DFT results

H/Si(111) (H-capped everywhere but the reacting site), band of the Si-Si stretch of SiH2 bonded to Cl and Si (mixed with the motion of the slab's own bonds; one mode per cell) at the reacting site after the step SiH2Cl2(g) → SiH2Cl* + Cl* (at two neighbouring top atoms (bare Si and bare Si)), A_cell = 1.2 nm²; rev-vdW-DF2 (remark: the product may have lower forms); bond length averaged over the stretching bonds: 2.363 angstrom